Computed values

Within RPBE-D3//r2SCAN+rVV10, SiH₃(NiPr₂)/α-cristobalite SiO₂(101) with 4.9 F nm⁻² (coverage 0.61 per nm², intact) (remark: not checked against measurements) is found to have an adsorbate binding energy Eb (more negative = stronger binding) of -0.45 eV.